Simulation summary

Formula & Space group & Method & Energy of formation [eV per atom] \\
\hline
Zr3InN2 & P63/mmc & PBEsol & -1.46 \\
Hf2Zr2C3O & R-3m & HSE06 & -1.48 \\